First-principles data

With r2SCAN meta-GGA, we obtain for Ca2WO5 (No. 5) a shear modulus of 31.4 GPa, a Young's modulus of 83.8 GPa, a Poisson ratio of 0.34, a density of 4.75 g/cm³, a hydrostatic bulk modulus of 82.1 GPa and a universal anisotropy index of 2.0.

With r2SCAN meta-GGA, we obtain for Y3MgFe8 (No. 160) a volume of 16.2 Å³/atom.

Calculations on Sr6MgCu2 (No. 71) with r2SCAN meta-GGA yield an electrons outside the atoms per formula unit of 0.15.

With r2SCAN meta-GGA, we obtain for Sc2Hf2O7 (No. 12) a volume of 14.5 Å³/atom.

With r2SCAN meta-GGA, we obtain for Mn2Fe5Al (No. 139) a mean Bader basin volume (Mn) of 12.4 Å³, a mean Bader basin volume (Fe) of 13.4 Å³ and a mean Bader basin volume (Al) of 7.7 Å³.

Calculations on platinum digermanide (No. 58) with r2SCAN meta-GGA yield a mean Bader charge (Pt) of -0.79 e and a mean Bader charge (Ge) of 0.40 e.

With r²SCAN+rVV10 shifted to the HSE06 gap, we obtain for KAuZrTe3 (No. 11) a refractive index at long wavelengths of 3.27, an electronic permittivity of 10.7, a refractive index at 589 nm of 3.62, a birefringence at long wavelengths of 0.562, a birefringence at 589 nm of 0.836 and an onset of direct absorption at 1 per μm of 0.86 eV.

With r2SCAN meta-GGA, we obtain for TiAg4 (No. 87) a formation energy of 0.05 eV/atom.

With r2SCAN meta-GGA, we obtain for SrCaPdGa (No. 38) an absorption of a small sphere in water (400 to 700 nm) of 35 μm²/μm³ and an absorption of a small sphere in water (700 to 1350 nm) of 7.5 μm²/μm³.

Calculations on Rb3CeNp2S6 (No. 12) with r²SCAN+rVV10 shifted to the HSE06 gap yield a theoretical onset above band gap of 0.25 eV, an onset of direct absorption at 10 per μm of 2.32 eV, a direct absorption at 589 nm of 3.5 per μm and an efficiency of an ideal solar cell 0.5 μm thick by direct absorption of 21.8 %.

With r2SCAN meta-GGA, we obtain for YPd2Al4 (No. 62) a plasma frequency of 4.43 eV, a rms Fermi velocity of 6.01 ×10⁵ m/s, a resistivity times mean free path of 15.7 ×10⁻¹⁶ Ω m², a lowest plasma frequency of 2.26 eV, a highest plasma frequency of 6.27 eV and a resistivity times mean free path along best axis of 8.08 ×10⁻¹⁶ Ω m².

With r²SCAN+rVV10, we obtain for K4HoAc3S8 (R-3m) a nearest neighbours (Ho–S) of 2.80 Å, a nearest neighbours (Ac–S) of 2.97 Å and a nearest neighbours (K–S) of 3.21 Å.

Calculations on Ba2FeN2 (No. 12) with HSE06 hybrid DFT yield a theoretical band gap of 0.89 eV.

Calculations on Sc2MnAl (P4/mmm) with r2SCAN meta-GGA yield a magnetic moment of 0.75 μB/atom.

Calculations on LaCu2Sn (No. 59) with r2SCAN meta-GGA yield a wavelength (dip in reflectance) of 450 nm and a reflectance (dip in reflectance) of 39 %.

Calculations on NaBa3Eu3Si6O20 (No. 40) with r2SCAN meta-GGA yield an electron mass (along c) of 42 m_e.

With r²SCAN+rVV10, we obtain for NaPrSe2 (R-3m) an electrons per atom (filled shells, Pr 5d) of 1.8, an electrons per atom (filled shells, Se 4p) of 4.8 and a band centre from the valence band top (filled shells, Se 4p) of -1.43 eV.

Calculations on La2Au3Zn6 (No. 189) with r2SCAN meta-GGA (remark: metallic, and in good metals electrons carry most of the heat) yield a bulk over shear modulus of 4.44, a longitudinal sound speed of 3.27 km/s, a transverse sound speed of 1.36 km/s, a mean sound speed of 1.54 km/s, a Debye temperature of 169 K and a minimum lattice thermal conductivity of 0.45 W/(m K).

Calculations on C6H5FN2O2 (P21/c) with r²SCAN+rVV10 shifted to the HSE06 gap yield a refractive index at long wavelengths of 1.82, an electronic permittivity of 3.30, a refractive index at 589 nm of 1.88, a birefringence at long wavelengths of 0.452, a birefringence at 589 nm of 0.518 and a Abbe number of 16.

Calculations on La3N2Br (No. 194) with r2SCAN meta-GGA yield a plasma frequency of 2.87 eV, a rms Fermi velocity of 4.24 ×10⁵ m/s, a resistivity times mean free path of 26.1 ×10⁻¹⁶ Ω m², a lowest plasma frequency of 0.61 eV, a highest plasma frequency of 3.48 eV and a resistivity times mean free path along best axis of 17.7 ×10⁻¹⁶ Ω m².

Calculations on Rb4NaMg3F12 (No. 229) with HSE06 hybrid DFT yield a theoretical band gap of 0.00 eV.

Calculations on SrIrF6 (No. 12) with r²SCAN shifted to the HSE06 gap yield a theoretical onset above band gap of 0.09 eV, an onset of direct absorption at 10 per μm of 2.38 eV, a direct absorption at 589 nm of 0.00 per μm and an efficiency of an ideal solar cell 0.5 μm thick by direct absorption of 6.4 %.

With r²SCAN+U shifted to the HSE06 gap, we obtain for hexagonal rubidium nickel trifluoride an onset of direct absorption at 1 per μm of 6.40 eV, a theoretical onset above band gap of 0.25 eV, an onset of direct absorption at 10 per μm of 6.56 eV, a direct absorption at 589 nm of 0.00 per μm and an efficiency of an ideal solar cell 0.5 μm thick by direct absorption of 0.0 %.

With r²SCAN+U, we obtain for Ra2CrNbO6 (No. 225) a nearest neighbours (Nb–O) of 2.02 Å, a nearest neighbours (Cr–O) of 2.07 Å and a nearest neighbours (Ra–O) of 2.89 Å.